Computed values

formula & space group & system & theory & remark & formation energy [eV/atom] \\
\hline
GeSi4C5 & P3m1 & - & optB88-vdW & doubtful: it includes the strain energy of another functional's geometry & -0.1 \\
CoMn3Te4 & P-3m1 & - & PBEsol & not the ground state & 0.0 \\
WZrP2O2 & No. 8 & - & PBE & - & -1.3 \\
InAlAsBi & No. 160 & - & LDA & - & -0.1 \\
Mo4SSe5Te2 & P3m1 & P3m1 order with 15% unlike pairs & PBEsol & doubtful: it includes the strain energy of another functional's geometry & -0.6 \\
NbTiSr2O6 & No. 123 & - & r2SCAN & doubtful: it includes the strain energy of another functional's geometry & -3.3 \\
CrMn2Sr5O10 & No. 139 & - & PBE+U & - & -2.6 \\
YAgCs2Cl6 & No. 123 & - & PBEsol & - & -1.9 \\
Ge2S3Se & No. 156 & - & MACE-MPA-0+D3(BJ) (machine-learned potential) & - & -0.3 \\
Ta4BC & P4/nbm & - & r2SCAN & - & -0.4 \\
GeSc2Se2Te2 & No. 1 & - & AM05 & doubtful: it includes the strain energy of another functional's geometry & -1.0 \\
SnTiTe4 & No. 156 & - & rev-vdW-DF2 & - & -0.4 \\